DFT results

| Formula | System | Method | Remark | Binding energy offset of the hafnium 4f7/2 photoemission peak from the substrate's own peak [eV] | Hf 4f7/2 CLS in the initial-state approximation, relative to the substrate peak [eV] | Final-state (screening) contribution to the Hf 4f7/2 binding energy shift from the substrate line [eV] |
|---|---|---|---|---|---|---|
| F-terminated monoclinic HfO2(001) (7.6 bridging F/nm²) | surface Hf atom (bonded to 5 O and 2 F, and to F of the adsorbate; 1.4 Å below the adsorbate-free surface's top heavy atom) beside intact adsorbed BF3, θ = 0.95 nm⁻² | r2SCAN ΔSCF on r2SCAN+rVV10 geometries | its lab check passed, but had no case like this; one of several forms of this termination; the surface is metastable, as it has a lower form; less sure for a transition metal in a compound | 0.74 | 0.47 | 0.27 |